Simulation summary

vdW-DF3-opt2 predicts that In2GaAlN4 (R3m) has a volume of 13.4 Å³/atom.